Simulation summary

When SiMe3Cl adsorbed on AlN(10-10), with one F on each top Al and one H on each top N (molecular adsorbate, areal density 1.08 nm⁻²) is calculated with r2SCAN+rVV10 (remark: not checked against measurements), the energy of adsorption, negative when adsorption is favorable is -0.60 eV.
We ran rev-vdW-DF2 on adsorbed Si₂H₆ on the silicon-terminated (101̄2) surface of NbSi₂ already bearing 7.8 CH₃O per square nanometer (slab cell with a surface area of 1.53 nm²) (remark: this method missed its lab check on clean surfaces; the surface itself rearranges; an adsorbed state may be short-lived; it may split as it lands) and found that its E_ad (negative = bound) is -0.28 eV.
When ScCp2Cl adsorbed on Al/Sc-terminated Al3Sc(111) precovered with 2.5 (Cp) per nm² (slab cell with a surface area of 2.03 nm²) is calculated with RPBE//rev-vdW-DF2 (remark: the same calculation in rev-vdW-DF2 missed its lab check on clean surfaces; an adsorbed state may be short-lived), the E_ad (negative = bound) is 0.04 eV and the change in adsorption energy relative to the clean surface (positive = weaker binding) is 0.21 eV.
We ran HSE06-D3//r2SCAN+rVV10 on SiH2(NEt2)2 adsorbed on fluorinated bixbyite In2O3(111), with 3.4 bridging F per nm² (coverage 0.56 per nm², intact) (remark: not checked against measurements; at best metastable, as a reacted form is lower in r2SCAN+rVV10; a bond of the surface opens) and found that its energy of adsorption, negative when adsorption is favorable is -2.03 eV.
We ran RPBE//rev-vdW-DF2 on HF adsorbed on an IrSi(011) slab (axes b < a < c), Si-terminated and precovered with 10.2 F per nm² (slab cell with a surface area of 1.57 nm²) (remark: the same calculation in rev-vdW-DF2 missed its lab check on clean surfaces; the surface itself rearranges; the layer rearranges into a lower form than its reference; an adsorbed state may be short-lived; the layer has a lower arrangement that the search missed; the search may have missed a lower arrangement of the layer; may include a further rebuilding of the surface) and found that its E_ad (negative = bound) is 0.09 eV and its change in adsorption energy relative to the clean surface (positive = weaker binding) is 0.22 eV.
When N₂O on Si₀.₅Ge₀.₅(100)-(2×1):Cl, one Cl on every dimer atom (molecular adsorbate, areal density 0.82 nm⁻²) is calculated with rev-vdW-DF2//r2SCAN+rVV10 (remark: not checked against measurements; one random arrangement of the alloy; at best metastable, as a reacted form is lower in r2SCAN+rVV10), the energy of adsorption, negative when adsorption is favorable is -0.13 eV.
When AlH3(N(CH3)3) adsorbed on Al-terminated γ-TiAl(110) precovered with 8.8 Cl per nm² (slab cell with a surface area of 1.37 nm²) is calculated with RPBE//rev-vdW-DF2 (remark: the same calculation in rev-vdW-DF2 missed its lab check on clean surfaces; the surface itself rearranges; the layer rearranges into a lower form than its reference; an adsorbed state may be short-lived; it may split as it lands; the layer has a lower arrangement that the search missed; the search may have missed a lower arrangement of the layer; may include a further rebuilding of the surface; the layer is metastable), the E_ad (negative = bound) is -0.89 eV.
We ran RPBE-D3//r2SCAN+rVV10 on C2H6 adsorbed on bare hexagonal La2O3(0001) (coverage 0.83 per nm², intact) and found that its energy of adsorption, negative when adsorption is favorable is -0.25 eV.
When SiMeCl3 adsorbed on bare monoclinic HfO2(-111) (coverage 0.76 per nm², intact) is calculated with HSE06-D3//r2SCAN+rVV10 (remark: not checked against measurements; at best metastable, as a reacted form is lower in r2SCAN+rVV10), the energy of adsorption, negative when adsorption is favorable is -1.79 eV.
We ran r2SCAN+rVV10 on Ta(NMe2)5 adsorbed on bare Cu(100) (coverage 0.99 per nm², intact) (remark: this method missed its lab check) and found that its energy of adsorption, negative when adsorption is favorable is -1.36 eV.
We ran HSE06-D3//r2SCAN+rVV10 on NH2 adsorbed on bare Si(111), with adatoms and rest atoms (2×2) (coverage 0.65 per nm², intact) (remark: the same calculation in r2SCAN+rVV10 missed its lab check; the gap nearly closes, so it's sensitive to the cell and method) and found that its energy of adsorption, negative when adsorption is favorable is -3.70 eV.
We ran RPBE//rev-vdW-DF2 on atomic F adsorbed on Si-terminated C54-TiSi2(111) precovered with 13.2 F per nm² (1.36 nm² cell) (remark: the same calculation in rev-vdW-DF2 missed its lab check on clean surfaces; the surface itself rearranges; the layer rearranges into a lower form than its reference; the layer has a lower arrangement that the search missed; the search may have missed a lower arrangement of the layer; may include a further rebuilding of the surface; the layer is metastable) and found that its E_ad (negative = bound) is -5.18 eV.
We ran rev-vdW-DF2 on NH₃ on acac-precovered Mo(110) (1.7 acac/nm²) (1.75 nm² cell, acac: acetylacetonate) (remark: this method missed its lab check on clean surfaces; the search may have missed a lower arrangement of the layer) and found that its E_ad (negative = bound) is -0.99 eV.
We ran rev-vdW-DF2 on O₂ on Rh(211) in the presence of preadsorbed EtCp (1.7 ligands/nm²) (slab cell with a surface area of 1.78 nm²) (remark: this method missed its lab check on clean surfaces; it may split as it lands) and found that its E_ad (negative = bound) is -2.34 eV.
When RuCp2 adsorbed on hydroxylated MgO(111), with 13.1 bridging OH per nm² (molecular adsorbate, areal density 1.09 nm⁻²) is calculated with HSE06-D3//r2SCAN+rVV10 (remark: not checked against measurements), the energy of adsorption, negative when adsorption is favorable is -0.80 eV.
We ran RPBE//rev-vdW-DF2 on SiCl₂ on Ru/Si-terminated CsCl-type RuSi(110) precovered with 14.4 Si atoms per square nanometre (slab cell with a surface area of 0.97 nm²) (remark: the same calculation in rev-vdW-DF2 missed its lab check on clean surfaces; the surface itself rearranges) and found that its E_ad (negative = bound) is -1.03 eV and its change in adsorption energy relative to the clean surface (positive = weaker binding) is 0.79 eV.
We ran optB88-vdW//rev-vdW-DF2 on HI adsorbed on Al-terminated RuAl(100) precovered with 5.6 I per nm² (1.07 nm² cell) (remark: the same calculation in rev-vdW-DF2 missed its lab check on clean surfaces; an adsorbed state may be short-lived) and found that its E_ad (negative = bound) is -0.55 eV.
When H₂O₂ on clean Pt(111) (molecular adsorbate, areal density 0.94 nm⁻²) is calculated with r2SCAN+rVV10 (remark: this method missed its lab check; at best metastable, as a reacted form is lower in r2SCAN+rVV10), the energy of adsorption, negative when adsorption is favorable is -0.63 eV.
When CH₃ adsorbed on (110)-oriented, Al/Co-terminated CoAl after prior adsorption of 3.3 PF₃ per nm² (slab cell with a surface area of 0.91 nm²) is calculated with rev-vdW-DF2 (remark: this method missed its lab check on clean surfaces), the E_ad (negative = bound) is -2.37 eV and the change in adsorption energy relative to the clean surface (positive = weaker binding) is -0.07 eV.
We ran ωB97M-V//r2SCAN+rVV10 on ClF3 adsorbed on hydroxylated bixbyite Y2O3(111), with 3.1 bridging OH per nm² (coverage 0.52 per nm², intact) (remark: not checked against measurements; at best metastable, as a reacted form is lower in r2SCAN+rVV10) and found that its energy of adsorption, negative when adsorption is favorable is -1.91 eV.
When Al(CH3CH(CH2)CH3)2(CH3O) adsorbed on Al-terminated D023-ZrAl3(110) is calculated with optB88-vdW//rev-vdW-DF2 (remark: the same calculation in rev-vdW-DF2 missed its lab check; some starts fell apart, so it may be short-lived), the E_ad (negative = bound) is -2.26 eV and the formation energy referenced to solid Al and gas-phase CH₄, H₂O and H₂ is 2.99 eV.
We ran optB88-vdW//rev-vdW-DF2 on adsorbed N₂H₄ on Ir(111) with preadsorbed CH₂CHCH₂ at 2.9 per nm² (slab cell with a surface area of 1.03 nm²) (remark: the same calculation in rev-vdW-DF2 missed its lab check on clean surfaces) and found that its E_ad (negative = bound) is -1.08 eV and its change in adsorption energy relative to the clean surface (positive = weaker binding) is 0.57 eV.
We ran r2SCAN+rVV10//rev-vdW-DF2 on SiCl₄ on Ni-terminated δ-Ni₂Si(100) (b < a < c setting) with 2.9 PF₃ nm⁻² preadsorbed (slab cell with a surface area of 1.05 nm²) (remark: the same calculation in rev-vdW-DF2 missed its lab check on clean surfaces) and found that its E_ad (negative = bound) is -0.77 eV and its change in adsorption energy relative to the clean surface (positive = weaker binding) is 0.38 eV.
When chd adsorbed on Ru(0001) precovered with 2.0 CH₂CHCHCH₂ per nm² (1.02 nm² cell, chd: 1,3-cyclohexadiene) is calculated with rev-vdW-DF2 (remark: this method missed its lab check on clean surfaces), the E_ad (negative = bound) is -1.97 eV and the change in adsorption energy relative to the clean surface (positive = weaker binding) is 0.50 eV.